DFT results

o-HfO2 (#29), W(Hf) defect, charge -1, spin 3/2, about C1 symmetry, nucleus: Hf with 7 O at 2.05 to 2.27 Å, 3.4 Å from the atom with the most spin | PBEsol on HSE06 geometries (remark: the electron may be partly the host's own) | spin density integrated over the atom's Voronoi cell: 0.017 electrons